Simulation summary

Compound	Symmetry	System	Method	Remark	Result
Al4 As4 In1 P1	R3m, #160	+1.5% strain applied along the [0001] axis	HISS	-	calculated band gap 1.67 eV
In2PbBr2I2	C2/m	-	DFT-r2SCAN	-	lattice parameter along the a axis 16.14 Å; b 4.470 Å; lattice constant c 8.228 Å; mass density 5.160 g/cm^3; mean nearest-neighbour distance 3.175 Å; β (conventional cell) 112.8 °
Ag1 Al2 Li1 Se4	I-4, #82	-	DFT-PBEsol	-	average volume per atom 23.4 Å^3/atom
NaCuInGaTe4	I-4	-	DFT-PBEsol	-	compression modulus 38 GPa
CClF3	Cmc21	at 2 GPa	HSE06+D3	-	lattice parameter along the a axis 6.813 Å; b 9.217 Å; lattice constant c 4.519 Å; mass density 2.445 g/cm^3; mean nearest-neighbour distance 1.411 Å; minimum first-shell coordination distance d<sub>min</sub> of F 1.332 Å
Ti2Pt2S7Te	Cm	-	MACE-MPA-0+D3(BJ) (machine-learned potential)	-	Hill shear modulus 19.39 GPa; Young's modulus E in the Hill approximation 51.86 GPa; Γ-point frequency of the computational cell's topmost phonon branch 393.2 cm-1; Poisson's ratio (Voigt–Reuss–Hill average) 0.337; aggregate compressional wave velocity V<sub>P</sub> 3.652 km s⁻¹; polycrystalline transverse sound velocity 1.810 km s⁻¹
Ti4B3C	Cm	-	SevenNet-l3i5 (machine-learned potential)	-	Hill shear modulus 138.5 GPa; Young's modulus E in the Hill approximation 342.1 GPa; Γ-point frequency of the computational cell's topmost phonon branch 680.2 cm-1; Poisson's ratio (Voigt–Reuss–Hill average) 0.235; aggregate compressional wave velocity V<sub>P</sub> 9.174 km s⁻¹; polycrystalline transverse sound velocity 5.401 km s⁻¹
M-YTaO4	C2/c	+2% uniaxial strain along [100]	DFT-r2SCAN	-	strain energy 2.674 meV atom⁻¹; tension-positive uniaxial stress 3.307 GPa
HgZn4S5	I-4	-	r2SCAN+SOC	-	orientationally averaged effective hole mass (harmonic average) 0.366 m₀
LiAgAl2S4	I-42m	-	vdW-DF2	-	m<sub>e</sub>* 0.29 m₀
Ag1 F6 Ge1 Tl1	P312, #149	-	DFT-HSE06	without LO-TO splitting	highest optical phonon frequency at Γ 602 cm-1
Ga1 O6 P1 S1	P312, #149	-	DFT-PBEsol	-	m<sub>e</sub>* 0.55 m₀
F6 Ni1 Rh1	R-3, #148	biaxial ε<sub>∥</sub> = -2.4%, (0001) plane	DFT-r2SCAN	-	highest spin moment of any atom 1.808 Bohr magnetons; strain energy 2.693 meV atom⁻¹; mean in-plane stress σ<sub>∥</sub> (positive = tensile) -1.615 GPa
KAgO2	Pmmm	-	r2SCAN0	-	calculated band gap 3.31 eV
Mg1 O1 Sr3	Pm-3m, #221	-	MN15-L	doubtful	DOS within ~0.2 eV of E<sub>F</sub> 0.823 states/eV per atom
Ga1 N1 Sr1 Zn1	P4/nmm, #129	-	PET-MAD-S 1.6 (machine-learned potential)	-	Hill shear modulus 35.76 GPa; Young's modulus E in the Hill approximation 91.94 GPa; elastic stiffness coefficient c<sub>11</sub> 103.5 GPa; elastic stiffness coefficient c<sub>12</sub> 51.09 GPa; elastic stiffness coefficient c<sub>13</sub> 49.32 GPa; elastic stiffness coefficient c<sub>33</sub> 142.9 GPa